Simulation summary

- Al(C₂H₅)₃F + IrF₅ → Al(C₂H₅)₂F + Ir(C₂H₅)F₅ reaction with all species adsorbed on Al/Ir-terminated IrAl(110): RPBE//rev-vdW-DF2 (remark: a bond is so stretched that an adsorbate may be little more than its pieces; a lower path, on which other bonds change too, may exist; a lower minimum lies just before the saddle; only an estimate, as no saddle converged; further bonds break past the saddle) activation energy relative to the separately adsorbed reactants 2.48 eV
- reaction Ta((CH3)3CN)(N(CH3)2)3* + H* → Ta((CH3)3CN)(N(CH3)2)2* + HN(CH3)2* on Al-terminated Al3Ta(110): RPBE//rev-vdW-DF2 activation energy relative to the separately adsorbed reactants 0.98 eV
- reaction CH₃C(O)₂CHC(CH₃)O* + O* → CH₃C(O)₂CHC(CH₂)O* + OH* on the Rh(211) surface: RPBE//rev-vdW-DF2 activation energy relative to the separately adsorbed reactants 1.02 eV
- reaction Mo(N(CH3)2)* + O* → Mo(CH3NCH2)* + OH* on Mo(110): RPBE//rev-vdW-DF2 activation energy relative to the separately adsorbed reactants 1.71 eV
- reaction H2* + F* → HF* + H* on Mo/N-terminated β-Mo2N(001): RPBE//rev-vdW-DF2 activation energy relative to the separately adsorbed reactants 1.21 eV
- reaction Ir(EtCp)(chd)* + O* → Ir(cyclo[CH2CHCHCHCHCH])(EtCp)* + OH* on Ir(111), chd: 1,3-cyclohexadiene: RPBE//rev-vdW-DF2 activation energy relative to the separately adsorbed reactants 0.86 eV
- the reaction Al(CH3)3F* + RuOF3* → Al(CH3)2F* + RuO(CH3)F3* on Ru(0001): r2SCAN+rVV10//rev-vdW-DF2 (remark: the same calculation in rev-vdW-DF2 missed its lab check; a bond is so stretched that an adsorbate may be little more than its pieces; a pose with a barely broken bond is lower; the barrier may be far too high, as the path may not begin at the reactant's lowest pose; the path may not begin at the reactant's pose; only an estimate, as no saddle converged; a reactant or product has no intact minimum) activation energy relative to the separately adsorbed reactants 2.36 eV
- Si₂H₆* + F* → SiH₃SiH₂* + HF* on the Si-terminated (101̄1) surface of hexagonal MoSi₂: RPBE//rev-vdW-DF2 activation energy relative to the separately adsorbed reactants 1.69 eV
- reaction Ta(CH₃)₃Cl₂* + H* → Ta(CH₃)₂Cl₂* + CH₄* on Si-terminated TaSi₂(101̄2): RPBE//rev-vdW-DF2 activation energy relative to the separately adsorbed reactants 0.67 eV
- Al(CH₃)₂* + TiCl₄* -> Al(CH₃)₂Cl* + TiCl₃* on Al-terminated Al₃Ti (110): rev-vdW-DF2 (remark: this method missed its lab check; further bonds break past the saddle) activation energy relative to the separately adsorbed reactants 0.52 eV
- H₂O + I → HI + OH reaction with all species adsorbed on Al/Sc-terminated Al₃Sc(111): rev-vdW-DF2 (remark: this method missed its lab check) activation energy relative to the separately adsorbed reactants 0.93 eV
- reaction WCl₆* + Si* → WCl₅* + SiCl* on the W(110) surface: r2SCAN+rVV10//rev-vdW-DF2 (remark: the same calculation in rev-vdW-DF2 missed its lab check; the path may rise further; only an estimate, as no saddle converged) activation energy relative to the separately adsorbed reactants 0.12 eV
- the reaction TiBr4* + H* → TiBr3* + HBr* on Si-terminated C49-TiSi2(021) (axes a < c < b): RPBE//rev-vdW-DF2 (remark: probably too high; only an estimate, as no saddle converged) activation energy relative to the separately adsorbed reactants 0.93 eV
- reaction CH₃N(CH₃)CH₂CHN(CH₃)CH₃* + O* → CH₃N(CH₃)CHCHN(CH₃)CH₃* + OH* on the Co(0001) surface: r2SCAN+rVV10//rev-vdW-DF2 (remark: the same calculation in rev-vdW-DF2 missed its lab check) activation energy relative to the separately adsorbed reactants 1.19 eV
- reaction HCl* + O* → OH* + Cl* on Si-terminated MnP-type RhSi(011) (axes b < a < c): optB88-vdW//rev-vdW-DF2 (remark: the same calculation in rev-vdW-DF2 missed its lab check) activation energy relative to the separately adsorbed reactants 0.05 eV
- reaction of adsorbed Al(C₂H₅) with adsorbed H to give adsorbed Al and adsorbed C₂H₆ on the Al/Rh-terminated (110) surface of RhAl: rev-vdW-DF2 (remark: this method missed its lab check) activation energy relative to the separately adsorbed reactants 1.71 eV
- H₂* + Br* → HBr* + H* on the silicon-terminated (110) surface of Mo₃Si: rev-vdW-DF2 (remark: this method missed its lab check; the top lies below the separated reactants or products) activation energy relative to the separately adsorbed reactants 1.17 eV
- surface reaction Ta(NH)F₄(ads) + H(ads) → Ta(NH)F₃(ads) + HF(ads) on N-terminated ε-TaN(101̄1): r2SCAN+rVV10//rev-vdW-DF2 (remark: the same calculation in rev-vdW-DF2 missed its lab check; only an estimate, as no saddle converged; a reactant or product has no intact minimum) activation energy relative to the separately adsorbed reactants 2.73 eV
- reaction Cu(hfac)* + H* → Cu* + Hhfac* on Cu(111), Hhfac: hexafluoroacetylacetone (enol), hfac: hexafluoroacetylacetonate: RPBE//rev-vdW-DF2 (remark: the saddle has no imaginary mode on a rigid slab; the saddle is only one stage's, and another may be higher; DFT didn't follow the whole path) activation energy relative to the separately adsorbed reactants 2.07 eV
- reaction Si3H8* + Cl* → SiH3SiH2SiH2* + HCl* on Sc/Si-terminated ScSi(010) (axes c < a < b): optB88-vdW//rev-vdW-DF2 (remark: the same calculation in rev-vdW-DF2 missed its lab check; the program warned about an electronic state; freeing the products takes more than this barrier; only an estimate, as no saddle converged; a reactant or product has no intact minimum) activation energy relative to the separately adsorbed reactants 2.21 eV
- reaction Ru(C₂H₅)F₄* + H* → RuF₄* + C₂H₆* on Al-terminated RuAl(100): rev-vdW-DF2 (remark: this method missed its lab check; the saddle is only one stage's, and another may be higher; a much lower path may exist; DFT didn't follow the whole path) activation energy relative to the separately adsorbed reactants 1.27 eV
- reaction Co(Me-amd)* + H* → Co* + HMe-amd* on Si-terminated CoSi2(111), HMe-amd: N,N'-dimethylacetamidine, Me-amd: N,N'-dimethylacetamidinate: rev-vdW-DF2 (remark: this method missed its lab check; only an estimate, as no saddle converged) activation energy relative to the separately adsorbed reactants 1.03 eV
- step Si₃H₈* + Cl* → SiH₃SiH₂SiH₂* + HCl* on the Si-terminated (112) facet of the tetragonal phase of WSi₂: r2SCAN+rVV10//rev-vdW-DF2 (remark: the same calculation in rev-vdW-DF2 missed its lab check) activation energy relative to the separately adsorbed reactants 1.47 eV
- reaction SiH4* + Cl* → SiH3* + HCl* on Co/Si-terminated CoSi(100) precovered with 8.5 Cl per nm², surface cell area 1.17 nm²: optB88-vdW//rev-vdW-DF2 (remark: the same calculation in rev-vdW-DF2 missed its lab check on clean surfaces' barriers; the surface itself rearranges; the layer rearranges into a higher form than its reference, and a lower one may exist; the barrier may be too high, as the path starts above the reactants' lowest state) activation energy relative to the separately adsorbed reactants 2.30 eV
- reaction ZrI4* + SiCl3* → ZrI3* + SiCl3I* on Si-terminated ZrSi2(021) (axes c < a < b): r2SCAN+rVV10//rev-vdW-DF2 (remark: the same calculation in rev-vdW-DF2 missed its lab check; close to its periodic image, so may depend on the cell's size; the top lies below the separated reactants or products) activation energy relative to the separately adsorbed reactants 0.71 eV
- Langmuir–Hinshelwood reaction H₂O* + Cl* → HCl* + OH* on the Si termination of PtSi(011) (axis convention b < a < c): optB88-vdW//rev-vdW-DF2 (remark: the same calculation in rev-vdW-DF2 missed its lab check; a lower minimum lies just before the saddle; the top lies below the separated reactants or products) activation energy relative to the separately adsorbed reactants 0.27 eV
- the reaction Pt(acac)* + H* → Pt* + Hacac* on Pt(111), Hacac: acetylacetone (enol), acac: acetylacetonate: r2SCAN+rVV10//rev-vdW-DF2 (remark: the same calculation in rev-vdW-DF2 missed its lab check; the saddle is only one stage's, and another may be higher; DFT didn't follow the whole path) activation energy relative to the separately adsorbed reactants 0.61 eV
- reaction CHCHC(CHC)CHCH* + O* → CHCHC(CHC)CHC* + OH* on the Ni(111) surface: optB88-vdW//rev-vdW-DF2 (remark: the same calculation in rev-vdW-DF2 missed its lab check) activation energy relative to the separately adsorbed reactants 1.40 eV
- AlCl₂ + CoCl₂ → AlCl₃ + CoCl reaction with all species adsorbed on Al/Co-terminated CoAl(110): rev-vdW-DF2 (remark: this method missed its lab check; the program warned about an electronic state; only an estimate, as no saddle converged) activation energy relative to the separately adsorbed reactants 0.15 eV
- the reaction Al(C2H5)3* + TiBr4* → Al(C2H5)3Br* + TiBr3* on Al-terminated γ-TiAl(110): r2SCAN+rVV10//rev-vdW-DF2 (remark: the same calculation in rev-vdW-DF2 missed its lab check; the saddle is only one stage's, and another may be higher; DFT didn't follow the whole path; the slab's lower magnetic state isn't used) activation energy relative to the separately adsorbed reactants 0.85 eV